First-principles data

At the SevenNet-l3i5 (machine-learned potential) level, the Nb4Pt(100) surface in Fmmm (thickness t = 3.4 Å) shows a surface energy γ of 1.82 J m⁻².